When YIrPtSi2 (P4/nmm) is calculated with OFR2, the density of states within about 0.2 eV of the Fermi level is 0.309 states/eV per atom.